Computed values

GGA-PBEsol gives Sr2CdH6 [P-3m1, No. 164] an average volume per atom of 12 Å^3/atom.
GGA-PBEsol gives Hf2NiRh [P4/mmm] an average volume per atom of 16 Å^3/atom.
WC gives Ti2AlC MAX phase [P63/mmc, No. 194] (uniaxial [0001] strain of +2%) a DOS within ~0.2 eV of E_F of 0.364 states/eV per atom.
r²SCAN predicts that Ag3AsO4 [P-43n, No. 218] (external pressure of 8 GPa) has a DOS within ~0.4 eV of E_F of 0.248 states/eV per atom.